AlB4P3As2 (R3m), pressure: 6 GPa; GFN1-xTB (tight binding) (remark: without LO-TO splitting); maximum zone-center phonon frequency (no LO-TO splitting): 753 cm-1
AgInGe2O6 (R3); SevenNet-0 (machine-learned potential) (remark: without LO-TO splitting); maximum zone-center phonon frequency (no LO-TO splitting): 680 cm-1
CsRbGeCl4 (I4mm), uniaxial ε_[110] = +2%, ε_⊥ = 0; PET-MAD-S 1.6 (machine-learned potential) (remark: without LO-TO splitting); maximum zone-center phonon frequency (no LO-TO splitting): 203 cm-1
CuAlTe2 (I-42d), -3% (100) biaxial strain; PBEsol (remark: without LO-TO splitting); maximum zone-center phonon frequency (no LO-TO splitting): 325 cm-1
NbCoSi (F-43m); BEEF-vdW (remark: without LO-TO splitting); maximum zone-center phonon frequency (no LO-TO splitting): 326 cm-1
Ca2Co2BSi (Immm), -3% (100) biaxial strain; r2SCAN (remark: without LO-TO splitting); maximum zone-center phonon frequency (no LO-TO splitting): 889 cm-1
Y2AuO2 (I4/mmm); PBEsol (remark: without LO-TO splitting); maximum zone-center phonon frequency (no LO-TO splitting): 537 cm-1
PbTi2O5 (Pmmn); PBEsol (remark: without LO-TO splitting); maximum zone-center phonon frequency (no LO-TO splitting): 858 cm-1